First-principles data

r²SCAN+rVV10 gives CrMoBr6 (Fdd2) a formation energy from the elements of -0.88 eV atom⁻¹.
r²SCAN predicts that LaCrOSe2 (C2/m) has a formation energy from the elements of -2.16 eV atom⁻¹.
GGA-PBE gives orthorhombic Ge5 Nd2 Rh3 (Ibam) a formation energy from the elements of -0.81 eV atom⁻¹.
r²SCAN+rVV10 gives orthorhombic H3 Li4 Mn1 N1 (Pmmn) a formation energy from the elements of -0.48 eV atom⁻¹.
r²SCAN+U+rVV10 predicts that triclinic Mn₂(PO₄)(OH)·5H₂O (P1) has a formation energy from the elements of -1.43 eV atom⁻¹.
r²SCAN+U predicts that tetragonal Cr5 F24 Li6 Na4 (I4₁/a) has a formation energy from the elements of -3.07 eV atom⁻¹.
r²SCAN predicts that tetragonal Cu2 K1 S2 Tl1 (P4/nmm) has a formation energy from the elements of -0.54 eV atom⁻¹.
r²SCAN predicts that tetragonal F6 Na1 Pd1 Rb2 (I4/mmm) has a formation energy from the elements of -2.49 eV atom⁻¹.